First-principles data

* SiH3(NMe2) adsorbed on Ru(0001), with a full layer of H in fcc hollows, 0.99 intact molecules per nm²: r²SCAN+rVV10 shortest bond from adsorbate Si to surface Ru 2.37 Å, shortest bond from adsorbate H to surface Ru 1.66 Å, largest change in Si-H bond length on adsorption 0.245 Å, largest change in Si-N bond length on adsorption 0.045 Å, largest change in C-N bond length on adsorption 0.014 Å